Task: estimate the transition-state theory with Eckart tunneling on ωB97M-V//ωB97X-D3(BJ) result for the gas-phase ligand metathesis Ti(N(CH3)2)4 + BCl3 ⟶ Ti(N(CH3)2)3Cl + BCl2N(CH3)2 (remark: not checked against measurements; in ωB97M-V at 300 °C it's limited by collisions, so only an upper bound; overstated, as the saddle lies below the reactants).
Answer: log10 of the fraction of collisions leading to reaction at 100 °C (high-pressure limit) 0.0, log10 of the fraction of collisions leading to reaction at 200 °C (high-pressure limit) 0.0, log10 of the fraction of collisions leading to reaction at 300 °C (high-pressure limit) 0.0 and log10 of the fraction of collisions leading to reaction at 400 °C (high-pressure limit) 0.0

Q: What does DFT-LDA give for a parallel bilayer of CdI2-type ZnBr2 on SnS2 in AbC BcA stacking (stacking listed bottom to top, anions in uppercase, layers strained to a common in-plane lattice constant) (remark: not checked against measurements)?
A: The VBM relative to the vacuum level above is -6.794 eV and the vacuum-aligned CBM (top-side vacuum reference) is -5.353 eV.

Q: What does HSE06 hybrid DFT give for nitrogen vacancy near the HfO2/GaN(0001) interface (3.5-Å depth in GaN relative to interface 2, (000-1) (N-polar) GaN face adjoining HfO2, bonded to 4 Ga atoms) (remark: one site in one model)?
A: The total spin magnetic moment (q = -1) is 0.00 Bohr magnetons and the shortest Ga-Ga distance across the vacancy in charge state -1 is 2.70 Å.

Q: What does DD-r2SCAN give for a defect pair of a B substitutional and interstitial H (B(C)–H(i)) in diamond (carbon) (net spin moment: 1 μB for charge -1, 0 μB for charge -2) (remark: the pair isn't bound at some charges; such values missed their lab check)?
A: The vertical emission energy for radiative electron capture at charge state -1 is 0.21 eV, the vertical optical transition energy for electron ionization at q = -2 is 0.53 eV, the photon energy of vertical emission on hole capture at charge -2, if radiative is 5.06 eV and the vertical photoionisation energy for hole release from charge state -1 is 5.38 eV.

Q: What does RPBE//rev-vdW-DF2 give for an adsorbed oxygen atom on a rhodium (211) surface already bearing 1.7 acetylacetonate groups per square nanometer (1.78 nm² cell, acac: acetylacetonate) (remark: the same calculation in rev-vdW-DF2 missed its lab check on clean surfaces; the clean surface's cell may differ in width)?
A: The shift in adsorption energy vs. the clean surface (positive if weaker) is -0.01 eV.

Task: estimate the r2SCAN meta-GGA result for S substituting for P at the Ga core of the Lomer edge dislocation in gallium phosphide [F-43m, No. 216] (Burgers vector 1/2⟨110⟩, line along ⟨110⟩, glide plane (001), core structure: 5/7 ring, one defect per 15.4 Å of line) (remark: the crystal between the cell's cores is strongly sheared).
Answer: shortest interatomic distance to S at the core in charge state +1 2.32 Å, Löwdin atomic charge of S at the dislocation core (defect charge state +1) -0.07 e, distance of the lowest-energy site from the dislocation core centre, charge state +1 3.5 Å and ΔV/V (Voronoi) of its most favorable site in the clean core (q = +1) -6.3 %

Task: estimate the B2GP-PLYP-D3(BJ)//ωB97X-D3(BJ) result for the gas-phase electron-impact dissociative ionization PH2(NiPr2) + e⁻ → H⁺ + PH(NiPr2) + 2e⁻ (remark: not checked against measurements).
Answer: thermochemical threshold at 0 K 16.55 eV

Q: What does HSE06-D3(BJ) on r2SCAN+rVV10 geometries give for one O atom on free-standing monolayer h-BN with a four-atom hole (one N and its three neighbours) (where it lands) (remark: bonds of the sheet break open)?
A: The theoretical Γ–Γ electronic gap with 68 membrane atoms per supercell is 2.59 eV.

Q: What does ωB97X-D3(BJ) give for the reactant-side complex (gas-phase protolysis, Ta(CH3)3Cl2 + HCOOH → Ta(HCOO)(CH3)2Cl2 + CH4) (spin-zero state)?
A: The H–C distance (bond formed in the reaction) is 3.45 Å and the Mayer bond index of the H-C bond that the reaction creates is 0.00.

Task: estimate the DD-PBE0 on HSE06 geometries result for Mg on In's site next to N on O's site in bixbyite In2O3 [Ia-3] (charge +1, spin 1/2, on the In site with 6 O at a mean 2.19 Å, about C1 symmetry, nucleus: In with 5 O at 2.16 to 2.20 Å and 1 N at 2.27 Å, 2.27 Å from the atom with the most spin) (remark: the isotropic part lacks core polarization).
Answer: indium-115 isotropic HFC constant -111 MHz and anisotropic ¹¹⁵In hyperfine interaction constant b (A∥ = a + 2b) 3.58 MHz

Q: What does G0W0@ωB97X-D3(BJ)//ωB97X-D3(BJ) give for gaseous SnH3(NiPr2) (name: (diisopropylamido)trihydridotin) (remark: not checked against measurements)?
A: The EB of occupied level 2 (numbered from the HOMO, degenerate levels grouped) is 10.9 eV, the EB of occupied level 3 (numbered from the HOMO, degenerate levels grouped) is 11.3 eV, the EB of occupied level 4 (numbered from the HOMO, degenerate levels grouped) is 11.6 eV, the EB of occupied level 5 (numbered from the HOMO, degenerate levels grouped) is 11.8 eV, the EB of occupied level 6 (numbered from the HOMO, degenerate levels grouped) is 12.0 eV and the EB of occupied level 7 (numbered from the HOMO, degenerate levels grouped) is 12.6 eV.

Task: estimate the optB88-vdW//rev-vdW-DF2 result for HCOOH* → HCO* + OH* on the Ru(0001) surface with 1.3 (Cp) nm⁻² preadsorbed (surface cell area 1.59 nm²) (remark: the same calculation in rev-vdW-DF2 missed its lab check on clean surfaces' barriers).
Answer: intrinsic activation energy of the surface step, from the adsorbed reactant 0.20 eV

Q: What does DFT (PBEsol) give for Sn substituting for Ti at the (113) twin boundary in C54 TiSi2 (one solute atom per 0.72 nm², with a the shortest axis and c the longest) (remark: not checked against measurements; the fracture surfaces are metastable)?
A: The change in ideal work of separation per segregant atom, Rice-Wang thermodynamic model, segregant remaining at its as-fractured site (negative if embrittling) is -1.79 eV.

Task: estimate the G0W0@ωB97X-D3(BJ)//ωB97X-D3(BJ) result for gaseous ZnH(NiPr2) (name: (diisopropylamido)hydridozinc).
Answer: EB of occupied level 1 (numbered from the HOMO, degenerate levels grouped) 7.7 eV

Task: estimate the PBEsol ΔSCF on r2SCAN+rVV10 geometries result for a surface Cu atom (bonded to 9 Cu, and to O of the adsorbate; 0.1 Å above the adsorbate-free surface's top heavy atom; one of 2 alike) beside intact adsorbed Si(OMe)4 on bare Cu(111) (coverage 1.14 per nm²) (remark: its lab check passed, but had no case like this).
Answer: Cu 2p3/2 BE (vs. EF, one-point calibration to experiment) 932.45 eV and ΔEB(Cu 2p3/2) relative to the substrate line -0.36 eV

Q: What does LC-ωPBE-D3(BJ)/SMD//B3LYP-D4 give for the aqueous reaction in which the HO2⁻ anion oxidizes the silicon–germanium bond of the SiGe model cluster Si(GeH3)(OH)F-GeH3 (3 additional explicit water molecules, 1 M etchant, stepwise oxidation) (remark: this method missed its lab check; the change with temperature is unreliable; ωB97M-V's barriers for Ge and SiGe are far above those from measured etch rates)?
A: The log10 of the pseudo-first-order Eyring rate constant per bond in s⁻¹ at 80 °C and 1 mol/L etchant is 2.5.

Task: estimate the rev-vdW-DF2 result for the elementary step Ta(CH3O)5(NH3)(ad) → Ta(CH3O)4(NH3)(ad) + CH3O(ad) on ε-TaN(10-11) terminated by N atoms (remark: this method missed its lab check; the barrier may be too low, as DFT didn't follow the whole path).
Answer: intrinsic activation energy of the surface step, from the adsorbed reactant 0.02 eV

Q: What does rev-vdW-DF2 give for the splitting of AlH(CH3)2* into AlH(CH3)* and CH3* on the aluminum-terminated (110) face of Al3Ti already carrying 10.0 adsorbed chlorine atoms per square nanometer (surface cell area 1.4 nm²) (remark: this method missed its lab check on clean surfaces' barriers; the layer has a lower arrangement that the search missed; the surface itself rearranges; may include a further rebuilding of the surface; any barrier to entering the layer is left out; only an estimate, as no saddle converged)?
A: The ETS relative to the gas-phase reactant is -0.29 eV.

Q: What does r2SCAN+rVV10 give for the band of the N-C stretch of CH2 bonded to C and N (mixed with the N-C stretch of CH3 bonded to N; C-C stretch of CH3 bonded to C; the 2nd highest in wavenumber of 3 such; one mode per cell) at the reacting site before the step O-H* + O-Hf(NEtMe)3* → (O)2Hf(NEtMe)2* + HNEtMe (earlier: Hf(NEtMe)4 binds at O-H and loses NEtMe as HNEtMe) on amorphous SiO2 with 4.1 OH/nm² (cell area 1.5 nm²) (remark: not checked against measurements; one small patch, and a learned potential made the glass)?
A: The per-cell infrared absorption intensity for light polarized normal to the surface is 0.8 km/mol.

Q: What does RPBE//rev-vdW-DF2 give for the reaction Si2H6* + F* → SiH3SiH2* + HF* on Ru/Si-terminated CsCl-type RuSi(110) precovered with 12.3 F per nm² (surface cell area 0.97 nm²) (remark: not checked against measurements; the surface itself rearranges; the layer rearranges into a lower form than its reference; an adsorbed state may be short-lived; it may split as it lands; a pose with a barely broken bond is lower; an adsorbate has partly split; the layer has a lower arrangement that the search missed; may include a further rebuilding of the surface)?
A: The reaction energy with each species adsorbed separately is 1.05 eV.

Task: estimate the RPBE//rev-vdW-DF2 result for the reaction Ir(C2H4)2(acac)* + O* → Ir(CH3C(O)CHC(CH2)O)(C2H4)2* + OH* on Ir(100) (acac: acetylacetonate) (remark: this method puts whole depositions too far uphill; a bond is so stretched that an adsorbate may be little more than its pieces).
Answer: reaction energy with each species adsorbed separately -0.99 eV

Q: What does PBEsol ΔSCF on r2SCAN+rVV10 geometries give for a surface O atom (bonded to 2 Hf; 0.2 Å below the adsorbate-free surface's top heavy atom) beside intact adsorbed Hf(NMe2)4 on bare monoclinic HfO2(001) (coverage 0.95 per nm²) (remark: its lab check passed, but had no case like this; the surface is metastable, as it has a lower form; partly dissociated, with a bond stretched by over 18%; includes a rearrangement of the slab)?
A: The O 1s core-level binding energy (CLBE, from the surface's pre-adsorption vacuum level, aligned to one measured peak) is 535.18 eV and the ΔEB(O 1s) relative to the substrate line is -1.01 eV.

Task: estimate the r2SCAN meta-GGA result for an O atom (bonded to 3 In; 3.12 Å from the defect) at an O vacancy with one H 3.7 Å away (charge -1; as H on metal; the missing O was bonded to 1 In and 2 Ga; the metals nearest to the vacant site are In at 1.5 Å, In at 2.0 Å, In at 2.4 Å, In at 3.3 Å and Ga at 3.3 Å) in amorphous InGaO_x (In/Ga = 1/1) (remark: not checked against measurements; a learned potential made the glass; it may ionize in a larger cell; metals trap two of the electrons, and in HSE06 such forms are almost never as stable as charge +1; without the cell's charged background, about 0.2 eV higher per unit of positive charge; with the core hole its sign may differ).
Answer: ΔEB(O 1s, initial state) with respect to the pristine-film O average -0.49 eV and O 1s binding energy shift in the initial-state approximation, relative to the same atom without the defect -0.05 eV

Q: What does HISS give for a (V_O + 2F) defect near the interface of SiO2 on the polar surfaces of Al0.25Ga0.75N (amorphous SiO2 on Al0.25Ga0.75N(0001) (metal polarity), interface 1, 1.0 Å into the SiO2) (remark: one site in one model; shallow levels aren't counted)?
A: The lowest-energy charge state over the entire Al0.25Ga0.75N bandgap is 0.00 e.

Task: estimate the LAK on r2SCAN geometries result for an O atom (bonded to 3 In and 1 Ga; 3.71 Å from the defect) at an O vacancy holding one H (charge +1; as H on metal; the missing O was bonded to 1 In, 2 Ga and 1 Zn; nearest metals Ga at 1.8 Å, In at 2.3 Å, Ga at 2.8 Å, Zn at 2.9 Å and Zn at 3.2 Å) in amorphous phase of In-Ga-Zn-O with 1:4:1 cation stoichiometry (remark: such values missed their lab check; a learned potential made the glass).
Answer: electric quadrupole coupling constant C_Q of the O-17 nucleus 2.92 MHz

Q: What does RPBE//r2SCAN+rVV10 give for the reaction O(surface) + 2 HF(g) → 2 F(surface) + H2O(g) on initially bare monoclinic WO3 (001) surface after exchanging 5.5 O nm⁻² for 2 F apiece (1.08 nm² surface cell) (remark: not checked against measurements; a rebuilt layer, which a real surface needn't reach)?
A: The integral reaction energy at this coverage, averaged from zero coverage is -0.18 eV and the mean energy change of the reaction on going from 3.7 nm⁻² to this coverage is -0.21 eV.

Task: estimate the r2SCAN meta-GGA result for a Zn atom (bonded to 6 O; to 5 O without the defect; 3.92 Å from the defect) at interstitial H (charge -1; as H on metal; nearest metals Zn at 1.7 Å, In at 2.0 Å, Zn at 2.7 Å, In at 2.8 Å and Zn at 2.9 Å) in amorphous InZnO_x (In/Zn = 1/2) (remark: not checked against measurements; a learned potential made the glass; usually not the lowest form at this charge; includes a lasting rearrangement of the glass; without the cell's charged background, about 0.2 eV higher per unit of positive charge; with the core hole its sign may differ).
Answer: ΔEB(Zn 1s, initial state) with respect to the pristine-film Zn average -0.30 eV and Zn 1s binding energy shift in the initial-state approximation, relative to the same atom without the defect -0.40 eV

Task: estimate the r2SCAN + Kubo-Greenwood on PBEsol geometries result for randomly distributed Sn_Si substitutional defects in cobalt disilicide [Fm-3m, No. 225] (mean over directions with stationary atoms, defect-to-lattice-site ratio 12.1:100, or 18% of the silicon positions) (remark: over 15% unsure, as the sampled cells differ).
Answer: residual (zero-temperature) resistivity 26.2 μΩ cm and ρ_res/c (c = defect concentration) 2.2 μΩ cm per % of sites

Q: What does optB88-vdW on rev-vdW-DF2 geometries give for an ordered monolayer of the carboxylic acid C7H5F9O2 (R-COOH → RCOO* + ½ H2, R = 1H,1H,2H,2H-perfluorohexyl) on clean Ag(111) (grafting density 3.47 molecules/nm², 1 per simulation cell) (remark: this kind of calculation missed its lab check; such changes were mostly too negative; noisy by about 0.05 eV)?
A: The work function change upon coating is 1.45 eV.

Q: What does r2SCAN meta-GGA give for a Ga atom (bonded to 4 O; to 5 O without the defect; 2.49 Å from the defect) at interstitial H (charge +1; as a hydroxyl; nearest metals Ga at 2.3 Å, Ga at 2.5 Å, Ga at 2.5 Å, Ga at 2.9 Å and Zn at 3.0 Å) in amorphous phase of In-Ga-Zn-O with 2:3:1 cation stoichiometry (remark: not checked against measurements; a learned potential made the glass; includes a lasting rearrangement of the glass; without the cell's charged background, about 0.2 eV higher per unit of positive charge; with the core hole its sign may differ)?
A: The ΔEB(Ga 1s, initial state) with respect to the pristine-film Ga average is 0.13 eV and the Ga 1s binding energy shift in the initial-state approximation, relative to the same atom without the defect is -0.03 eV.

Task: estimate the TASK on r2SCAN geometries result for V-substituted InGaZnO4 (R3m, 11.1% of the In sublattice, 1.4×10²¹ cm⁻³) (ordered uncharged dopants of point symmetry m, crystal with separate gallium and zinc layers, r2SCAN-optimized lattice of the undoped material, spin-orbit effects ignored) (remark: not checked against measurements; another form is close in energy, and other methods may prefer it; the relaxation didn't fully converge; other states lie between the host-like edges).
Answer: theoretical bandgap shift upon doping, measured between the host-like band edges 0.113 eV

Task: estimate the r2SCAN on r2SCAN+rVV10 geometries result for a surface Pt atom (bonded to 9 Pt, and to Cl of the adsorbate; level with the adsorbate-free surface's top heavy atom; one of 3 alike) beside adsorbed atomic Cl on clean Pt(111) (coverage 0.94 × 10¹⁴ cm⁻²).
Answer: ground-state partial charge on Pt from Bader analysis 0.05 e and final-state Bader charge of Pt, including the core-hole charge 0.09 e